{"formula": "SiH3OC(CH3)(CHC(CH3)(O)) surface species on (011)-oriented, Si-terminated IrSi (axes chosen so that b < a < c)", "xc": "r2SCAN+rVV10//rev-vdW-DF2", "remark": "the same calculation in rev-vdW-DF2 missed its lab check; a lower, chelated state may have been missed", "E_ads (negative if bound) [eV]": -2.21, "E_form using CH4, H2O, SiH4 and H2 gases as references [eV]": 3.63}